{"formula": "BeRbCsSiTe4", "sg": "C2", "xc": "r²SCAN+rVV10", "shear modulus [GPa]": 7, "Young modulus [GPa]": 18}